First-principles data

S4SnSr2 (space group No. 62)
functional: r2SCAN+rVV10
electron DOS effective mass: 0.64 m_e
effective DOS Nc (T = 300 K): 1.3e+19 per cm³
E_CB2 − E_CB1: 0.00 eV
effective mass of holes: 2.4 m_e
hole DOS effective mass: 3.8 m_e
effective valence band density of states (300 K): 1.8e+20 per cm³